Simulation summary

r²SCAN+rVV10 run on TaCl₅ precursor or reactant on a fluorinated α-Al₂O₃(0001) surface with 15.3 bridging fluorine atoms per nm², coverage 0.73 per nm², intact (remark: not checked against measurements) finished: E_ads (negative for stable adsorption) = -0.38 eV
r2SCAN run on D8m pentatungsten trisilicide, r2SCAN structure finished: ρ₀λ product along a (constant mean free path approximation) = 15.0 ×10⁻¹⁶ Ω m², ρ₀λ product along c (constant mean free path approximation) = 17.5 ×10⁻¹⁶ Ω m², resistivity × mean free path (constant MFP, based on direction-averaged conductivity) = 15.7 ×10⁻¹⁶ Ω m²
PBEsol on HSE06 geometries run on rutile titania in P4₂/mnm, #136, substitutional tungsten impurity at the titanium site (WTi), charge +1, spin 1/2, about D2h symmetry, nucleus: W with 6 O at 1.91 to 1.98 Å, part of the defect and with the most spin finished: ∫(ρ↑ − ρ↓) dV over the atom's Voronoi cell = 0.378 electrons
DD-r²SCAN run on silicon-I, arsenic interstitial defect (Asᵢ), net spin 0 μB at charge +1 and 1 μB at charge 0 (remark: one vibration describes it poorly; such values missed their lab check) finished: mean number of phonons emitted (Huang–Rhys factor) on relaxing in charge state +1 from the charge 0 geometry = 20, accepting-mode phonon energy ħΩ for charge state +1, along the +1/0 configuration coordinate = 13 meV, mean number of phonons emitted (Huang–Rhys factor) on relaxing in charge state 0 from the charge +1 geometry = 25, accepting-mode phonon energy ħΩ for charge state 0, along the +1/0 configuration coordinate = 14 meV, photoluminescence linewidth at 0 K for recombination of a conduction-band electron with the defect in charge state +1 = 0.07 eV
transition-state theory on r²SCAN+rVV10 run on amorphous SiO₂ with 4.1 OH/nm², reaction O-H* + Hf(NMe2)4 → O-Hf(NMe2)3* + HNMe2 (Hf(NMe2)4 = tetrakis(dimethylamido)hafnium) at a full inhibitor layer of HCOOH (bound by HCOOH + OH* → CHO2* + H2O; 4.1 per nm²), less one molecule per cell,, 1.45 nm² cell, gas at 10 Pa (remark: not checked against measurements; from a constrained structure, not a true saddle; one patch of a glass that a learned potential made; the slab has a lower form; with estimated vibrations) finished: log10 of net reaction events per site per second at 150 °C, disregarding competing reactions = 4.1, log10 of net reaction events per site per second at 250 °C, disregarding competing reactions = 3.7, log10 of net reaction events per site per second at 350 °C, disregarding competing reactions = 2.5
r2SCAN run on interstitial O at the Σ7 (321)[-111] symmetric tilt grain boundary in CsCl-type RuAl, most stable site, one solute atom per 1.00 nm² finished: minimum O-Al distance from the solute = 1.80 angstrom, minimum O-Ru distance from the solute = 2.14 angstrom, Bader charge on the O solute atom = -1.49 e, Hirshfeld-projected local moment on the O impurity atom = 0.00 Bohr magnetons, Voronoi cell volume of the O solute = 10.5 Å³
a mean-field microkinetic model on r²SCAN+rVV10//rev-vdW-DF2 (worse than guessing on published processes) run on thermal ALD of Ir on Ir(111) from Ir(C2H4)2Cp, then N2H4, doses: 10 Pa for 2 s then 100 Pa for 10 s, with 5 s purges (remark: this model missed its lab check; the model has no sink for the precursor's carbon, so any that stays limits growth; no growth of Ir, with solid C favoured; that may be false, as this functional puts deposition too far uphill) finished: net Ir gain per ALD cycle at a substrate temperature of 100 °C = 0.00 atoms/nm²
RPBE//r²SCAN+rVV10 run on MoS₂ monolayer after replacement of 2.9 S/nm² with 2 O per S, removal of one surface atom as SO2(g), 1.40 nm² cell (remark: not checked against measurements; a rebuilt layer, which a real surface needn't reach; an upper bound; this coverage is unstable against its neighbours, or a lower structure was missed) finished: lowest removal energy found among the sites, with any ligands supplied by the surface = -1.08 eV
DD-PBE0 on HSE06 geometries run on 4H-SiC in P63mc, interstitial Co, 4H polytype, charge 0, spin 1/2, about Cs symmetry, nucleus: Si with 4 C at 1.87 to 1.99 Å and 1 Co at 2.22 Å, 2.22 Å from the atom with the most spin, mean of 2 alike (remark: this charge is never the stable one; the isotropic part lacks core polarization) finished: Fermi-contact hyperfine coupling a for silicon-29 = 4.83 MHz, ²⁹Si anisotropic hyperfine parameter b (with A∥ = a + 2b) = -4.65 MHz
r2SCAN run on Hf₀.₅Zr₀.₅O₂:La (Pca2₁, 6.25% cation-site substitution, 1.56% of O sites vacant for charge balance), (111) film at +2% biaxial strain, one quasi-random Hf15Zr15La2O63 cell, single domain, axis 1 the long one and 3 along the polarization as counted from fluorite (remark: not checked against measurements) finished: effective piezoelectric coefficient d33,f of a clamped film along the film normal = -1.98 pm/V
ωB97X-D3(BJ) run on gaseous SbBr3, name: antimony tribromide finished: mode 1 harmonic frequency (6 modes sorted low to high) = 80 cm-1, mode 2 harmonic frequency (6 modes sorted low to high) = 81 cm-1, mode 3 harmonic frequency (6 modes sorted low to high) = 106 cm-1, mode 4 harmonic frequency (6 modes sorted low to high) = 270 cm-1, mode 5 harmonic frequency (6 modes sorted low to high) = 270 cm-1, mode 6 harmonic frequency (6 modes sorted low to high) = 278 cm-1
r2SCAN run on amorphous In-Ga-Zn-O (In:Ga:Zn = 5:1:6), Zn atom (bonded to 4 O; 3.69 Å from the defect) at interstitial H (charge +1; as a hydroxyl; nearest metals Zn at 2.6 Å, Ga at 2.7 Å, Zn at 2.8 Å, Zn at 2.8 Å and In at 2.9 Å) (remark: such values missed their lab check; a learned potential made the glass) finished: ⁶⁷Zn quadrupolar coupling constant C_Q = 34.5 MHz, η (EFG) = 0.64
rev-vdW-DF2 on r²SCAN+rVV10 geometries run on one Ru atom on free-standing monolayer 1H-WS2 with one W vacancy (remark: not checked against measurements; a trap on the path costs more to leave; leaving the opening costs more) finished: through-plane migration barrier across the sheet from the landing site = 0.13 eV
r²SCAN+rVV10 run on Ca-doped, O-deficient tetragonal Hf₀.₅Zr₀.₅O₂ (P42/nmc) with Ca on 6.25% of cation sites and compensating vacancies on 3.12% of O sites, clamped to the polar phase's (111) plane at 0% biaxial strain, in its own lowest orientation, one quasi-random Hf15Zr15Ca2O62 cell (remark: not checked against measurements; the tetragonal cell is distorted, and is tetragonal only on average) finished: orientationally averaged ε∞ = 4.79
ωB97M-V with measured sublimation enthalpies and rev-vdW-DF2's formation energy of the solid run on reaction 1/2 [CoCl2]2(g) + 8 SiH2Cl2(g) → CoSi2(s) + 6 SiHCl3(g) + 5 H2(g) (remark: this method missed its lab check) finished: enthalpy change of the reaction at 298 K = -3.83 eV
transition-state theory on rev-vdW-DF2//r²SCAN+rVV10 run on bare TiN(100) surface, tricarbonyl(trimethylenemethane)ruthenium adsorbed on a full inhibitor layer of butanal (bound by butanal → C4H7O* + ½ H2; 5.6 per nm²), 1.78 nm² cell, gas at 10 Pa (remark: not checked against measurements; its electronic state is in doubt; with estimated vibrations) finished: lg θeq for molecular adsorption at 250 °C, with no reactions considered = -10.7
r²SCAN ΔSCF on r²SCAN+rVV10 geometries run on β-Si₃N₄(10-10) surface with 4.5 NH₂ and 4.5 NH groups per nm² (remark: its lab check passed, but had no case like this) finished: vacuum-referenced Si 2p3/2 XPS binding energy of the interior component at a depth of roughly 4 Å (calibrated to a single measured peak) = 105.57 eV, vacuum-referenced N 1s XPS binding energy of the interior component at a depth of roughly 4 Å (calibrated to a single measured peak) = 401.35 eV
HSE06 run on interstitial H near the interfaces of the Si(001)/SiO₂/HfO₂ stack, 0.2 Å into the amorphous SiO2 from interface 1, the upper (001) face of Si against SiO2, bonded to 2 Si at charge +1, bonded to 1 Si at charge -1 (remark: one site in one model; this method missed its lab check) finished: isotropic Si-29 hyperfine coupling constant of the atom with the largest spin density, charge state 0 = -221.9 MHz
HSE06 on r²SCAN geometries run on amorphous In-Ga-Zn-O (In:Ga:Zn = 1:3:6), Ga atom (bonded to 5 O; 3.89 Å from the defect) at interstitial H (charge -1; as H on metal; nearest metals Ga at 1.6 Å, Zn at 1.9 Å, Ga at 2.5 Å, Zn at 3.2 Å and Zn at 3.5 Å) (remark: such values missed their lab check; a learned potential made the glass; usually not the lowest form at this charge) finished: ⁷¹Ga NMR quadrupolar coupling parameter C_Q = -18.7 MHz
harmonic transition-state theory on rev-vdW-DF2 run on the reaction COH* → OH* + C* on Sc/Si-terminated ScSi(010) (axes c < a < b) (remark: this method missed its lab check on barriers; no saddle, as the path falls straight to the products) finished: log10 of the reverse rate coefficient in s⁻¹ per surface site at 300 °C, for unit coverages of the reacting species = -2.0
LDA on r²SCAN+rVV10 geometries run on a vacancy of O at the 180° domain wall on (010) in polar orthorhombic (Pca21) Hf0.5Zr0.5O2, with the tetragonal pattern kept and the polar layers in register, cations ordered in planes that alternate along c, charge +2, defect at (0.25, 0.75, 0.25) of the non-polar parent's cell, 3-fold O site, one defect per 53 Å² of wall (remark: not checked against measurements; uncorrected for its images' field, which can attract the wall) finished: magnitude of the defect energy difference between the two domains = 0.003 eV
r²SCAN-D4//ωB97X-D3(BJ) run on gaseous MoCl(NMe2), name: chloro(dimethylamido)molybdenum (remark: not checked against measurements; a ground state's spin is unsure) finished: EA_ad = 1.01 eV, vertical detachment energy of the anion = 1.28 eV
PBEsol run on Ge(100)-(2×1) with the dangling bond of each dimer atom saturated by H, band of the symmetric Hf-N stretch of N bonded to two C and Hf (mixed with the rock of CH3 bonded to N; one mode per cell) at the reacting site after the step Ge-H* + Hf(NMe2)4 → Ge-Hf(NMe2)3* + HNMe2, 1.3 nm² cell (remark: the product may have lower forms) finished: mean bond length ⟨r⟩ of the stretching bonds = 2.004 angstrom
LAK run on Ca₂In intermetallic in Pnma, #62, r2SCAN structure, axes b < a < c finished: ballistic-limit conductance per cross-sectional area, current crossing the (111) plane = 0.217 ×10¹⁵ S/m²
a mean-field microkinetic model on rev-vdW-DF2 (worse than guessing on published processes) run on thermal atomic layer deposition of RuSi from sequential pulses of Ru(CO)₅ and then Si₃H₈ on the Ru/Si-terminated (110) surface of CsCl-type RuSi, doses: 10 Pa for 2 s then 100 Pa for 10 s, with 5 s purges (remark: this model missed its lab check; growth from the precursor alone may be false; the model has no sink for the precursor's carbon, so any that stays limits growth; unlimited, CVD-like growth from an endless supply of gas, off the film's composition) finished: net Ru gain per ALD cycle at a substrate temperature of 300 °C = 22000 atoms/nm², net Si gain per ALD cycle at a substrate temperature of 300 °C = 33000 atoms/nm²
r²SCAN+rVV10 run on clean ruthenium (0001) surface, reaction HfCpCl3 → Hf(C5H5)Cl2* + Cl* (HfCpCl3 = trichloro(cyclopentadienyl)hafnium) at a full inhibitor layer of butanethiol (bound by BuSH → C4H9S* + ½ H2; 5.7 per nm²), less one molecule per cell,, 1.57 nm² cell (remark: not checked against measurements; the inhibitors move aside, over an unknown barrier) finished: reaction energy to the adsorbed products, relative to the separated reactants = -0.16 eV
ωB97M-V//ωB97X-D3(BJ) run on the gas-phase dissociative ionization e⁻ + AlBr3(SMe2) → AlBr2(SMe2)⁺ + Br + 2 e⁻ (remark: not checked against measurements) finished: 0 K thermochemical limit for the reaction = 10.37 eV
rev-vdW-DF2 run on the reaction Co(CO)(NO)* → Co(NO)* + CO* on Co(0001) (remark: this method missed its lab check; a ligand is bound by another atom than usual) finished: activation barrier relative to the adsorbed reactant = 0.34 eV
r²SCAN+rVV10 run on one Ti atom on free-standing pristine monolayer 1H-MoS2, at 4% biaxial tension (remark: not checked against measurements; may not be converged; assumes that the spin changes freely) finished: through-plane migration barrier across the sheet from the landing site = 0.89 eV
r²SCAN+rVV10 run on freestanding (111)-oriented Hf₀.₅Zr₀.₅O₂ thin film 3 cation layers thick, cut from the ferroelectric orthorhombic Pca2_1 phase, polar axis c, Hf and Zr in alternate planes, bare (remark: not checked against measurements) finished: average bond distance in metal layer 1 counting from the positively polarised surface = 2.104 angstrom, average bond distance in metal layer 2 counting from the positively polarised surface = 2.132 angstrom, average bond distance in metal layer 3 counting from the positively polarised surface = 2.115 angstrom
PBEsol + defect scattering theory run on Rh2Si in Pnma, interstitial C (remark: not checked against measurements) finished: Tr(Δρ0)/(3c) (c → 0) = 57.2 μΩ cm per at.%
LAK on r²SCAN geometries run on amorphous In-Ga-Zn-O (In:Ga:Zn = 4:2:3), O atom (bonded to 2 In, 1 Ga and 1 Zn; 3.52 Å from the defect) at an O vacancy (charge 0; the missing O was bonded to 1 In, 1 Ga and 1 Zn; nearest metals In at 1.4 Å, Zn at 1.9 Å, Zn at 2.7 Å, Ga at 3.1 Å and In at 3.4 Å) (remark: such values missed their lab check; a learned potential made the glass; the sign means little, as η is near 1) finished: NQCC C_Q for ¹⁷O = 3.10 MHz